Calculated properties

We ran r²SCAN with HSE06 band edges on Rh$_{\mathrm{Ce}}$ in ceria (CeO$_{2}$) (Fm-3m) (remark: less sure for a partly filled d or f shell; r2SCAN misplaces the host's 4f levels; the host's gap may be too narrow) and found that its ε(0/+) − E$_{v}$ is 1.66 eV, its E$_{c}$ − ε(0/+) is 1.96 eV, its ε(-/0) − E$_{v}$ is 2.03 eV, its E$_{c}$ − ε(-/0) is 1.60 eV, its ε(3-/-) − E$_{v}$ is 2.50 eV and its E$_{c}$ − ε(3-/-) is 1.13 eV. We ran r²SCAN+rVV10 on the band of the Ir-H stretch of IrH bonded to 9 Ir (one mode per cell) at the reacting site after the step OH* → O* + H* (earlier: OH is adsorbed alone) on Ir(111) (clean) (computational cell 1.0 nm² in area) (remark: such values missed their lab check in r2SCAN+rVV10; the product may have lower forms) and found that its ν̃_harm is 2199 1/cm, its anharmonicity-corrected wavenumber (Morse model) is 2116 1/cm and its harmonic vibrational frequency upon H-to-D isotopic substitution is 1559 1/cm. When a Ti$_{\mathrm{Ga}}$-Va$_{\mathrm{O}}$ pair in monoclinic gallium oxide (with the Ga site 6-coordinated by O (⟨d⟩ = 2.00 Å) and the O site 4-coordinated by Ga (⟨d⟩ = 2.01 Å), net spin moment 0 μ_B at q = +3, 1 μ_B at q = +2) is calculated with HSE06 hybrid DFT (remark: one charge is never the lowest (negative U); the pair isn't bound at some charges; such values missed their lab check), the E$_{rel}$ (q = +3, from the q = +2 geometry) is 1.07 eV, the Huang–Rhys factor in charge state +3, starting from the geometry of charge state +2 is 19, the ħΩ (charge +3, +3/+2 configuration coordinate) is 50 meV, the E$_{rel}$ (q = +2, from the q = +3 geometry) is 1.10 eV, the Huang–Rhys factor in charge state +2, starting from the geometry of charge state +3 is 20 and the ħΩ (charge +2, +3/+2 configuration coordinate) is 49 meV. When an added oxygen atom in amorphous W$_{2}$N (avg. across cells) is calculated with r²SCAN on a learned potential's geometries (remark: a learned potential made the glass; too high, as those sites weren't relaxed in DFT), the median relative energy of the remaining sites above the ground-state site is 2.57 eV. We ran optB88-vdW//rev-vdW-DF2 on the reaction 5 MoOCl4(g) + 8 SiH3N(CH3)2(g) → Mo5Si3(s) + 5 SiCl4(g) + 3 CH3NCH2(g) + 5 HCN(g) + 5 CO(g) + 26 H2(g) (remark: this method missed its lab check, putting depositions too far uphill) and found that its electronic energy change of the reaction, ΔE is 11.66 eV, its reaction free energy at 200 °C with each gas at 1 bar is -10.86 eV, its reaction free energy at 300 °C with each gas at 1 bar is -14.68 eV and its reaction free energy at 400 °C with each gas at 1 bar is -18.54 eV. We ran DD-r²SCAN on La on Al's site next to a vacancy of O in alpha-Al2O3 (R-3c) (net spin 1 μB at charge +3 and 0 μB at charge +2) and found that its generalised configuration coordinate offset ΔQ between the +3 and +2 charge states is 1.74 amu^½ Å and its peak atomic displacement for the +3/+2 charge-state pair is 0.18 Å. When gaseous Ru(OAc)2 (name: bis(acetato)ruthenium) is calculated with G0W0@ωB97X-D3(BJ)//ωB97X-D3(BJ) (remark: not checked against measurements), the electron binding energy of occupied level 1, numbered downward from the highest with degenerate levels taken together is 8.3 eV, the electron binding energy of occupied level 2, numbered downward from the highest with degenerate levels taken together is 8.6 eV, the electron binding energy of occupied level 3, numbered downward from the highest with degenerate levels taken together is 9.1 eV, the electron binding energy of occupied level 4, numbered downward from the highest with degenerate levels taken together is 9.2 eV, the electron binding energy of occupied level 5, numbered downward from the highest with degenerate levels taken together is 9.6 eV and the electron binding energy of occupied level 6, numbered downward from the highest with degenerate levels taken together is 10.9 eV. When Pd$_{\mathrm{i}}$ in arsenic triselenide (C2/m) is calculated with G₀W₀@r²SCAN + r²SCAN+rVV10 relaxation energies (remark: a lower state may be missing; less sure for a partly filled d or f shell; a charge may not be stable; not converged with the cell's size; not checked against measurements), the ε(0/2+) − E$_{v}$ is 0.23 eV. When the bimolecular gas-phase abstraction step O + Si(CH$_{3}$)$_{4}$ → Si(CH$_{2}$)(CH$_{3}$)$_{3}$ + OH is calculated with ωB97M-V//ωB97X-D3(BJ), the molar reaction enthalpy Δ$_{r}$H at T = 298 K is -4.9 kJ/mol, the reaction Gibbs energy Δ$_{r}$G at 100 °C and 1 bar is -25.4 kJ/mol, the reaction Gibbs energy Δ$_{r}$G at 200 °C and 1 bar is -30.7 kJ/mol, the reaction Gibbs energy Δ$_{r}$G at 300 °C and 1 bar is -36.0 kJ/mol and the reaction Gibbs energy Δ$_{r}$G at 400 °C and 1 bar is -41.4 kJ/mol. We ran LAK on r²SCAN geometries on an O atom (bonded to 3 In and 1 Zn; 3.65 Å from the defect) (the higher in coupling of 2 such) at interstitial H (charge -1; as a hydroxyl; nearest metals Zn at 2.5 Å, In at 2.5 Å, Zn at 2.5 Å, In at 2.9 Å and Zn at 3.1 Å) in amorphous ternary oxide containing indium and zinc in a mole ratio of 2 to 1 (remark: such values missed their lab check; a learned potential made the glass; it may ionize in a larger cell; metals trap two of the electrons, and in HSE06 such forms are almost never as stable as charge +1) and found that its ¹⁷O quadrupolar coupling constant C_Q is 1.92 MHz. We ran HSE06 on r²SCAN geometries on an O atom (bonded to 1 In and 3 Zn; 3.80 Å from the defect) at an O vacancy holding two H (charge +2; as one H on metal and a hydroxyl; the missing O was bonded to 3 In and 1 Zn; nearest metals Zn at 1.7 Å, In at 2.0 Å, In at 2.6 Å, In at 3.0 Å and In at 3.6 Å) in amorphous In-Zn oxide (In:Zn = 1:3) (remark: such values missed their lab check; a learned potential made the glass) and found that its ¹⁷O quadrupolar coupling constant C_Q is -2.16 MHz. We ran r²SCAN-D4//ωB97X-D3(BJ) on the gas-phase dissociative ionization e⁻ + TeMe(OtBu) → Te(OtBu)⁺ + CH3 + 2 e⁻ (remark: not checked against measurements) and found that its thermochemical onset at 0 K is 9.83 eV. When the recoil ejection of Cl from the surface of copper (111) (clean starting surface, added chlorine coverage 9.1 nm⁻²) (outward normal impulse on an outermost chlorine atom bound to the surface via 3 copper neighbors, recoil energy 3.021 eV, one trajectory in a 0.66 nm² simulation cell at 0 K) is calculated with r²SCAN molecular dynamics, the vertical rise Δz of Cl at 14.62 fs is 0.56 Å, the vertical rise Δz of Cl at 28.21 fs is 1.01 Å, the vertical rise Δz of Cl at 48.31 fs is 1.53 Å, the vertical rise Δz of Cl at 73.52 fs is 2.06 Å and the vertical rise Δz of Cl at 100.31 fs is 2.52 Å. We ran RPBE on an isolated Bi adatom on the bare ZrN(100) surface (remark: the same calculation in r2SCAN+rVV10 missed its lab check on barriers; the program warned about an electronic state) and found that its hopping diffusion barrier E$_{hop}$ along the lowest-barrier direction is 0.572 eV. When an O atom (bonded to 1 Si at 1.60 Å and 1 Ga at 1.81 Å with an angle of 120°; 3.1 Å from the defect's centre; 0.9 Å into the amorphous SiO2 from the interface at the metal face (0001) of Al0.25Ga0.75N) at a Ga dangling bond (backed by three N) (charge 0; spin moment 1 μB; 0.5 Å into the Al0.25Ga0.75N from the interface at the metal face (0001) of Al0.25Ga0.75N) in a stack of SiO$_{2}$/Al$_{0.25}$Ga$_{0.75}$N (polar faces) is calculated with PBEsol ΔSCF on HSE06 geometries (remark: atoms' shifts narrowly missed their lab check; one small model of the interface; the mean of any spin-split line), the O 1s core-level shift relative to the same atom in the defect-free structure is 0.01 eV. We ran r2SCAN meta-GGA on Bi at the Mo(001)/TiN(001) coincidence interface (substitutional at the most loosely packed Mo site, 0.79 nm² per solute, 8:9 supercell matching, rotation 45°, in-plane strain in TiN of -0.7% and -0.7%) (remark: not checked against measurements; an idealized interface, with no sites tried inside the TiN) and found that its segregation energy from substitutional solution in bulk molybdenum (negative when the solute is bound) is -0.82 eV. When an ordered monolayer of the thiol C11H24OS (R-SH → RS* + ½ H2, R = 11-hydroxyundecyl) on bare Ta(110) is calculated with r²SCAN+rVV10 on rev-vdW-DF2 geometries (remark: not checked against measurements; a small difference, which magnifies errors), the reaction energy ΔE$_{r}$ per molecule inserted into the monolayer (from 3.72 to 4.35 molecules/nm², negative if downhill) is -3.0 eV and the reaction energy ΔE$_{r}$ per molecule inserted into the monolayer (from 4.35 to 5.21 molecules/nm², negative if downhill) is -3.8 eV. We ran ωB97X-D3(BJ) on the gas-phase protolysis Nb(OH)F4 + H2O → Nb(OH)2F3 + HF and found that its Nb-O distance (new bond, first product) is 1.87 Å, its Mayer bond order between the newly bonded Nb and O atoms in the first product is 1.05, its Hirshfeld atomic charge of niobium in product 1 is 1.10 e, its r_H–F (new bond in product 2) is 0.93 Å and its Mayer bond order between the newly bonded H and F atoms in the second product is 0.97. When an O vacancy with added F near the interface of amorphous ZrO2 on amorphous Al2O3 (0.1 Å into the amorphous Al2O3 from interface 1) is calculated with HISS (remark: one site in one model; shallow levels aren't counted), the stable defect charge at E$_{F}$ − E$_{V}$ = 0, with E$_{V}$ that of a-ZrO$_{2}$ is 3 e and the stable charge state at the CBM of amorphous ZrO$_{2}$ is 0.00 e. We ran PBEsol on HSE06 geometries on Hg$_{\mathrm{Si}}$ in β-silicon nitride (charge +1, spin 3/2, about C1 symmetry, nucleus: Si with 4 N at 1.71 to 1.74 Å, 1.74 Å from the atom with the most spin, the higher in isotropic coupling's size of 2 such) (remark: the ground state is unsure; the isotropic part lacks core polarization) and found that its ²⁹Si a$_{iso}$ is 6.42 MHz and its anisotropic part b of the silicon-29 hyperfine interaction (where A∥ = a + 2b) is -0.24 MHz. We ran ωB97X-D3(BJ) on the transition state for conversion of SiH(CH$_{3}$)(NH$_{2}$)$_{2}$ and NH$_{3}$ into SiH(NH$_{2}$)$_{3}$ and CH$_{4}$ by homogeneous vapor-phase protonolysis (singlet reaction channel) and found that its bond-forming H···C distance is 1.53 Å and its Mayer bond order of the forming H-C bond is 0.39. When the Mn_Al–O_Ni pair with O off-center in nickel monoaluminide (Pm-3m) (CsCl-type, supercell with 108 lattice sites, 2.11 Å apart after relaxation, sites 2.48 Å apart in the perfect lattice, 3 host neighbours in common, O next to 3 Al and 1 Ni atoms) is calculated with RPBE on rescaled r²SCAN geometries (remark: not checked against measurements; may include binding to the vacancy beside O), the E$_{bind}$ (> 0 attractive, < 0 repulsive) is 0.100 eV. When Al on Hf's site next to interstitial Cu in monoclinic HfO2 (P21/c) (charge +2) is calculated with r2SCAN meta-GGA, the q$_{Bader}$(O) for one atom 3.7 Å from the defect center is -1.36 e, the q$_{Bader}$(Hf) for one atom 3.9 Å from the defect center is 2.62 e, the q$_{Bader}$(Hf) for one atom 4.3 Å from the defect center is 2.67 e and the q$_{Bader}$(O) for one atom 5.5 Å from the defect center is -1.34 e. We ran binary-encounter-Bethe (BEB) theory on G0W0 levels//ωB97X-D3(BJ) on gaseous RhHCl (name: chlorohydridorhodium) (remark: not checked against measurements) and found that its electron-impact total ionization cross section (TICS) at 70 eV is 10.7 Å², its electron-impact total ionization cross section (TICS) at 100 eV is 10.4 Å², its electron-impact total ionization cross section (TICS) at 200 eV is 8.29 Å², its electron-impact total ionization cross section (TICS) at 500 eV is 4.91 Å² and its electron-impact total ionization cross section (TICS) at 1000 eV is 2.99 Å².